First-principles data

| Crystal | Theory | Remark | Result |
|---|---|---|---|
| Bi2Se3 on HfS2 | r²SCAN+rVV10 with HSE06 band edges | this method failed a lab check: barrier for holes | valence band lineup (HfS$_2$ measured from Bi$_2$Se$_3$) -0.531 eV |
| vertical PdS$_2$/PtTe$_2$ heterostructure of monolayers | r²SCAN+rVV10 with HSE06 band edges | this method failed a lab check: barrier for holes | valence band lineup (PtTe$_2$ measured from PdS$_2$) 1.63 eV |
| In2Se3-oct on HfNBr | r²SCAN+rVV10 with HSE06 band edges | this method failed a lab check: barrier for holes | valence band lineup (HfNBr measured from In$_2$Se$_3$-oct) -0.117 eV |
| MgPSe3 on PtO2 | r²SCAN+rVV10 with HSE06 band edges | this method failed a lab check: barrier for holes | valence band lineup (PtO$_2$ measured from MgPSe$_3$) -1.55 eV |
| vertical MoSeS/WTe$_2$ heterostructure of monolayers | r²SCAN+rVV10 with HSE06 band edges | this method failed a lab check: barrier for holes | valence band lineup (WTe$_2$ measured from MoSeS) 1.50 eV |
| Sb2Te3 on PdSe2 | r²SCAN+rVV10 with HSE06 band edges | this method failed a lab check: barrier for holes | valence band lineup (PdSe$_2$ measured from Sb$_2$Te$_3$) -0.710 eV |
| vertical WS$_2$/PdSe$_2$ heterostructure of monolayers | r²SCAN+rVV10 with HSE06 band edges | this method failed a lab check: barrier for holes | valence band lineup (PdSe$_2$ measured from WS$_2$) -0.151 eV |
| vertical In2Se3-oct/TeO$_2$ heterostructure of monolayers | r²SCAN+rVV10 with HSE06 band edges | this method failed a lab check: barrier for holes | valence band lineup (TeO$_2$ measured from In$_2$Se$_3$-oct) 0.269 eV |
| Sb2Te3 on GeH | r²SCAN+rVV10 with HSE06 band edges | this method failed a lab check: barrier for holes | valence band lineup (GeH measured from Sb$_2$Te$_3$) 0.0578 eV |
| vertical HfS$_2$/PtTe$_2$ heterostructure of monolayers | r²SCAN+rVV10 with HSE06 band edges | unreliable, as it has next to no gap; this method failed a lab check: barrier for holes | valence band lineup (PtTe$_2$ measured from HfS$_2$) 2.07 eV |
| vertical SnSe$_2$/TeO$_2$ heterostructure of monolayers | r²SCAN+rVV10 with HSE06 band edges | this method failed a lab check: barrier for holes | valence band lineup (TeO$_2$ measured from SnSe$_2$) -0.133 eV |
| vertical PtO$_2$/HfSeS heterostructure of monolayers | r²SCAN+rVV10 with HSE06 band edges | this method failed a lab check: barrier for holes | valence band lineup (HfSeS measured from PtO$_2$) 2.04 eV |
| vertical WSSe/PtTeSe heterostructure of monolayers | r²SCAN+rVV10 with HSE06 band edges | this method failed a lab check: barrier for holes | valence band lineup (PtTeSe measured from WSSe) -0.355 eV |
| HfS2 on MoSe2 | r²SCAN+rVV10 with HSE06 band edges | this method failed a lab check: barrier for holes | valence band lineup (MoSe$_2$ measured from HfS$_2$) 1.23 eV |
| vertical ZrNBr/HfSeS heterostructure of monolayers | r²SCAN+rVV10 with HSE06 band edges | this method failed a lab check: barrier for holes | valence band lineup (HfSeS measured from ZrNBr) 0.859 eV |
| vertical MoO$_3$/SiH heterostructure of monolayers | r²SCAN+rVV10 with HSE06 band edges | unreliable, as it has next to no gap; this method failed a lab check: barrier for holes | valence band lineup (SiH measured from MoO$_3$) 2.40 eV |